Calculations on cubic Nb₃Mo₅ (#229) with DFT (r2SCAN) yield a bulk modulus K of 238 GPa.
With r2SCAN+rVV10 shifted to the HSE06 gap, we obtain for monoclinic Rb₃Nd₂AcS₆ (#12) (remark: 4f levels left out) a photon energy at which the direct absorption coefficient reaches 1 μm⁻¹ of 3.62 eV, a computed blueshift of the absorption onset from the bandgap of 0.28 eV, a photon energy at which the direct absorption coefficient reaches 10 μm⁻¹ of 3.78 eV, a direct optical absorption coefficient α at λ = 589 nm of 0.00 per μm and an ideal PCE at 0.5 μm absorber thickness (direct transitions only) of 0.8 %.
With DFT (r2SCAN), we obtain for orthorhombic La₃Cu₄Ge₄ (#71) a Fermi-level DOS projected onto La 5d orbitals (per eV per La atom) of 0.63, a Fermi-level DOS projected onto La 4f orbitals (per eV per La atom) of 0.065, a Fermi-level DOS projected onto Cu 3d orbitals (per eV per Cu atom) of 0.11, a Fermi-level DOS projected onto Ge 4s orbitals (per eV per Ge atom) of 0.019 and a Fermi-level DOS projected onto Ge 4p orbitals (per eV per Ge atom) of 0.29.
With DFT (r2SCAN), we obtain for monoclinic Fe₈Co₂Ga (#12) a volume of 11.8 A^3/atom.
Calculations on tetragonal Eu₂BrClF₂ (#99) with hybrid DFT (HSE06) yield a computed band gap of 3.20 eV.
Calculations on orthorhombic Ba₂Pt₂Cu (#71) with DFT (r2SCAN) yield a C11 of 108 GPa, a C12 of 51.9 GPa, a C13 of 42.8 GPa, a C22 of 95.8 GPa, a C23 of 38.5 GPa and a C33 of 93.4 GPa.
With r2SCAN+rVV10, we obtain for triclinic Tl₂AsHS₄ (#1) a m_e* (DOS) of 1.8 m0, an electron effective density of states (Nc) at room temperature of 5.9e+19 cm⁻³, a splitting between the lowest and second-lowest conduction bands of 0.47 eV, a hole mass of 0.81 m0, a hole density-of-states effective mass of 1.3 m0 and an effective density of states in the valence band at room temperature of 3.7e+19 cm⁻³.
With DFT (r2SCAN), we obtain for cubic ScNiRuSn (#216) a total magnetic moment per atom of 0.25 Bohr magnetons per atom.